Simulation summary

We ran r²SCAN on Ba2GaGeN (P21/m) and found that its net spin moment is 0.00 μB per atom.
When Ge2Se3 (R-3m) is calculated with vdW-DF3-opt2, the net spin moment is 0.00 μB per atom.
We ran Boltzmann equation in r²SCAN+U on Ba4CeMn3O12 (R-3m) (remark: without scattering by spins) and found that its ratio of κ_ph along the most conductive direction to that along the least conductive (300 K, Boltzmann equation, r²SCAN+U) is 1.04, its smallest principal value of the lattice thermal conductivity tensor at 300 K from the Boltzmann transport equation with r²SCAN+U is 2.80 W m-1 K-1 and its orientation-averaged phonon thermal conductivity at T = 300 K from r²SCAN+U Boltzmann transport calculations is 2.88 W m-1 K-1.
When the (103) surface of RhCu2Ga7 (P4/mnc) is calculated with r²SCAN, the specific surface energy is 0.90 J m⁻².
We ran r²SCANh on CdBeSe2 (Pna21) and found that its E_f is -0.86 eV atom⁻¹.
When beta-CrPO4 is calculated with r²SCAN+U (remark: without scattering by spins), the a-axis lattice thermal conductivity κ_lat at 300 K (r2SCAN+U, phonon BTE) is 40.62 W m-1 K-1, the b-axis lattice thermal conductivity κ_l at T = 300 K from Boltzmann transport theory at the r²SCAN+U level is 29.51 W m-1 K-1, the c-axis lattice thermal conductivity at 300 K from the Boltzmann transport equation with r2SCAN+U is 29.97 W m-1 K-1, the largest principal value of the r2SCAN+U BTE lattice thermal conductivity tensor at 300 K is 40.62 W m-1 K-1 and the r2SCAN+U BTE mean phonon thermal conductivity at 300 K neglecting phonon-isotope scattering is 33.61 W m-1 K-1.
We ran HSE on BaSr2MgSi2O8 (P-3m1) and found that its net spin moment is 0.00 μB per atom.
We ran r²SCAN on NiInF6 (P-1) and found that its calculated energy gap is 0.62 eV.
We ran r²SCAN on the (001) surface of Rb2Zn5As4 (Cmcm) and found that its specific surface energy is 0.42 J m⁻².
We ran r²SCAN+U on Cu4O(PO4)2 (Pnma) and found that its mean free path at which the normalized cumulative κ_ph reaches 0.5 at 300 K in r²SCAN+U BTE calculations is 36.6 nm and its four-phonon scattering fraction for heat-carrying modes at 300 K from the Boltzmann transport equation with r2SCAN+U is 16.9 %.
When Sr2Ag5ScS6 (C2/m) is calculated with HSE, the calculated direct gap E_g^dir is 2.11 eV.
We ran r²SCAN on TaZnAl (Amm2) and found that its compression modulus is 168 GPa.
We ran r²SCAN on BaZn2BeO4 (I-42m) and found that its E_f is -2.12 eV atom⁻¹.
We ran Boltzmann equation in r²SCAN on ilmenite CdSnO3 (R-3) and found that its relative coherence contribution to the lattice thermal conductivity at 300 K (BTE, r2SCAN) is 2.86 %, its max/min LTC anisotropy at 300 K (DFT-r2SCAN + BTE) is 1.44, its lattice contribution to the thermal conductivity along the least conducting axis at 300 K, calculated by solving the BTE with the r²SCAN functional is 6.43 W m-1 K-1, its mean relative phonon linewidth at 300 K (BTE, r2SCAN) is 1.71 % and its average lattice thermal conductivity at 300 K (r2SCAN) is 8.3 W m-1 K-1.
We ran r²SCAN on the (100) surface of Mg2SiO4 (Fd-3m) and found that its specific surface energy is 1.61 J m⁻².
When gamma-brass (Cu5Zn8) is calculated with r²SCAN, the ratio of the two largest principal plasma energies (smaller/larger) is 1, the solar absorptance of a flat surface is 30 %, the daylight transmittance at a film thickness of 10 nm is 17.1 %, the plasmonic figure of merit −ε′/ε″ at 555 nm is 0.47, the reflectance (555 nm) is 65 % and the polarised reflectance contrast ΔR at 555 nm is 0 points.